DFT results

r2SCAN+rVV10 gives the band of the symmetric W-C stretch of C bonded to Mo, O and three W (mixed with the skeletal bend at C bonded to Mo, O and three W; the higher in wavenumber of 2 such; one mode per cell) at the reacting site after the step Mo(CO)6 → Mo(CO)5* + CO* on bare tungsten (110) substrate (cell area 1.1 nm²) (remark: such values missed their lab check in r2SCAN+rVV10; the product may have lower forms) a harmonic frequency of 583 1/cm.
r2SCAN meta-GGA predicts that the Si-H pair (Si_Al–H_i) in zinc blende aluminium arsenide in F-43m, No. 216 (charge 0, C3v symmetry, local vibrational mode: the 2nd highest of 2, a bend or wag of H across its bond to Si, 2-fold degenerate) has a harmonic vibrational frequency of 883 1/cm, a harmonic mode frequency ω (64-site supercell, Brillouin zone sampled at one point) of 897 1/cm and a harmonic vibrational frequency of the deuterated defect (H → D) of 631 1/cm.